Simulation summary

amorphous Al2O3 on monolayer WSe2, O atom (bonded to 2 Al at 1.71 to 1.75 Å with an angle of 132°; 0.0 Å from the defect's centre; 1.3 Å into the amorphous Al2O3 from the interface) at an O dangling bond (backed by two Al) (charge -1; 1.3 Å into the amorphous Al2O3 from the interface) in a stack / HSE06 on HSE06+D3(BJ) geometries (remark: one small model of the interface) / net charge on O from ground-state IAO population analysis: -0.96 e
SiO2 on Si(110), O atom (bonded to 2 Si at 1.61 to 1.62 Å with an angle of 165°; 2.4 Å from the defect's centre; 3.0 Å into the amorphous SiO2 from the interface) at an O vacancy (charge 0; 0.9 Å into the amorphous SiO2 from the interface) in a stack / HSE06 (remark: one small model of the interface) / net charge on O from ground-state IAO population analysis: -0.92 e
SiO2 on 4H-SiC(1-100), O atom (bonded to 1 C at 1.56 Å and 2 Si at 1.71 to 1.76 Å; 1.8 Å from the defect's centre; 0.8 Å into the amorphous SiO2 from the interface) at a Si dangling bond (backed by three C) (charge +1; 0.6 Å into the 4H-SiC from the interface) in a stack / HSE06 (remark: one small model of the interface) / net charge on O from ground-state IAO population analysis: -0.60 e
Hf₀.₅Zr₀.₅O₂/SiO₂ on a (001)-oriented silicon substrate, O atom (bonded to 2 Si at 1.62 to 1.69 Å with an angle of 158°; 2.4 Å from the defect's centre; 2.2 Å into the amorphous SiO2 from the SiO2/Hf0.5Zr0.5O2 interface nearest the channel's lower face) at an O vacancy (charge 0; 0.1 Å into the amorphous Hf0.5Zr0.5O2 from the SiO2/Hf0.5Zr0.5O2 interface nearest the channel's lower face) in a stack / HSE06 (remark: one small model of the interface) / net charge on O from ground-state IAO population analysis: -0.91 e
amorphous SiO2 on amorphous InGaZnO4, O atom (bonded to 1 Si at 1.59 Å and 1 Zn at 1.88 Å with an angle of 134°; 1.7 Å from the defect's centre; 0.7 Å into the amorphous InGaZnO4 from the interface) at interstitial H (charge +1; 2.5 Å into the amorphous InGaZnO4 from the interface) in a stack / HSE06 (remark: one small model of the interface) / net charge on O from ground-state IAO population analysis: -1.07 e
Al₂O₃/In₀.₅Ga₀.₅As(001) stack (cation-terminated substrate), O atom (bonded to 1 Ga at 1.83 Å, 1 Al at 1.86 Å and 1 In at 2.24 Å; 1.8 Å from the defect's centre; 0.4 Å into the amorphous Al2O3 from the interface) at a Ga dangling bond (backed by two As and one O) (charge +1; 0.8 Å into the In0.5Ga0.5As from the interface) in a stack / HSE06 (remark: one small model of the interface; the alloy is an ordered stand-in) / net charge on O from ground-state IAO population analysis: -0.79 e
amorphous ZrO2 on amorphous Al2O3, O atom (bonded to 3 Al at 1.73 to 1.88 Å; 1.8 Å from the defect's centre; 4.8 Å into the amorphous Al2O3 from the interface) at an O vacancy (charge +2; 4.2 Å into the amorphous Al2O3 from the interface) in a stack / HSE06 (remark: one small model of the interface; includes a wider rearrangement of the stack) / net charge on O from ground-state IAO population analysis: -0.90 e
a-HfO₂ on monolayer WS₂, O atom (bonded to 2 Hf at 1.92 to 1.98 Å with an angle of 116°; 2.4 Å from the defect's centre; 1.2 Å into the amorphous HfO2 from the interface) at an O vacancy (charge +1; spin moment 1 μB; 3.2 Å into the amorphous HfO2 from the interface) in a stack / HSE06 on HSE06+D3(BJ) geometries (remark: one small model of the interface) / net charge on O from ground-state IAO population analysis: -0.73 e
HfO₂/Si(001), O atom (bonded to 2 Si at 1.66 to 1.67 Å with an angle of 142°; 1.7 Å from the defect's centre; 0.1 Å into the amorphous HfO2 from the interface) at a Si dangling bond (backed by two Si and one O) (charge 0; spin moment 1 μB; 0.5 Å into the Si from the interface) in a stack / HSE06 (remark: one small model of the interface) / net charge on O from ground-state IAO population analysis: -0.88 e
a-HfO₂ on a-Al₂O₃, O atom (bonded to 4 Al at 1.84 to 1.90 Å; 4.4 Å from the defect's centre; 3.5 Å into the amorphous Al2O3 from the interface) at an O vacancy (charge +2; 5.1 Å into the amorphous Al2O3 from the interface) in a stack / HSE06 (remark: one small model of the interface; includes a wider rearrangement of the stack) / net charge on O from ground-state IAO population analysis: -0.86 e
Si₄O₅N₂/Si(001), O atom (bonded to 2 Si at 1.64 to 1.70 Å with an angle of 152°; 2.5 Å from the defect's centre; 2.7 Å into the amorphous Si4O5N2 from the interface) at an O vacancy with added F (charge +1; 0.3 Å into the amorphous Si4O5N2 from the interface) in a stack / HSE06 (remark: one small model of the interface) / net charge on O from ground-state IAO population analysis: -0.89 e
a-Al₂O₃ on a-SiO₂, O atom (bonded to 3 Al at 1.76 to 1.92 Å; 2.5 Å from the defect's centre; 3.7 Å into the amorphous Al2O3 from the other interface) at interstitial H (charge -1; 5.4 Å into the amorphous Al2O3 from the interface) in a stack / HSE06 (remark: one small model of the interface; includes a wider rearrangement of the stack; atoms move off their sites) / net charge on O from ground-state IAO population analysis: -0.89 e
monoclinic HfO2(001) on amorphous SiO2, O atom (bonded to 2 Hf at 1.90 to 1.99 Å with an angle of 116°; 3.6 Å from the defect's centre; 0.2 Å into the monoclinic HfO2 from the interface) at Y on Hf's site (charge -1; 0.9 Å into the monoclinic HfO2 from the interface) in a stack / HSE06 (remark: one small model of the interface) / net charge on O from ground-state IAO population analysis: -0.70 e
amorphous HfO2 on monolayer WSe2, O atom (bonded to 3 Hf at 1.97 to 2.20 Å; 5.0 Å from the defect's centre; 3.3 Å into the amorphous HfO2 from the interface) at a Se vacancy with added 2 F (charge -2; 1.2 Å into the monolayer WSe2 from the interface) in a stack / HSE06 on HSE06+D3(BJ) geometries (remark: one small model of the interface) / net charge on O from ground-state IAO population analysis: -0.78 e
Al2O3 on Ga-terminated GaSb(001), O atom (bonded to 2 Al at 1.73 to 1.80 Å and 1 Ga at 2.15 Å; 0.3 Å into the amorphous Al2O3 from the interface) in a stack / HSE06 (remark: one small model of the interface) / net charge on O from ground-state IAO population analysis: -0.88 e
amorphous HfO2 on amorphous In3GaZn2O8, O atom (bonded to 2 Al at 1.78 to 1.82 Å and 1 Zn at 1.88 Å; bonded to the added Al; 1.2 Å into the amorphous HfO2 from the interface) at an O vacancy with 2 Al in place of 2 Hf beside it (charge 0; 1.1 Å into the amorphous HfO2 from the interface) in a stack / HSE06 (remark: one small model of the interface; includes a wider rearrangement of the stack; atoms move off their sites) / net charge on O from ground-state IAO population analysis: -1.06 e
SiO₂ on strain-free, (001)-oriented Si₀.₅Ge₀.₅, O atom (bonded to 2 Si at 1.61 to 1.65 Å with an angle of 134°; 3.4 Å from the defect's centre; 1.3 Å into the amorphous SiO2 from the interface) at a Ge dangling bond (backed by two Si and one Ge) (charge -1; 0.7 Å into the Si0.5Ge0.5 from the interface) in a stack / HSE06 (remark: one small model of the interface; the alloy is an ordered stand-in) / net charge on O from ground-state IAO population analysis: -0.92 e
HfO₂/SiO₂ on a (110)-oriented silicon substrate, O atom (bonded to 2 Si at 1.63 to 1.64 Å with an angle of 136°; 5.8 Å from the defect's centre; 1.5 Å into the amorphous SiO2 from the SiO2/HfO2 interface nearest the channel's lower face) at interstitial H (charge +1; 0.2 Å into the amorphous SiO2 from the SiO2/HfO2 interface nearest the channel's lower face) in a stack / HSE06 (remark: one small model of the interface) / net charge on O from ground-state IAO population analysis: -0.92 e